Computed values

| Crystal | Case | Method | Remark | Core-level Ru 3d5/2 binding energy (from the Fermi level, calibrated to one measured line) [eV] | Core-level Ru 3d5/2 binding-energy shift (relative to the substrate's own line) [eV] |
|---|---|---|---|---|---|
| pristine ruthenium (0001) substrate | surface Ru atom (bonded to 9 Ru, and to C of the adsorbate; level with the adsorbate-free surface's top heavy atom; one of 3 alike) beside the adsorbed product of the step NMe2* → NMe* + CH3* (earlier: NMe2 is adsorbed alone), coverage 0.99 per nm² | RPBE ΔSCF on r2SCAN+rVV10 geometries | its lab check passed, but had no case like this; the product may have lower forms | 279.81 | -0.19 |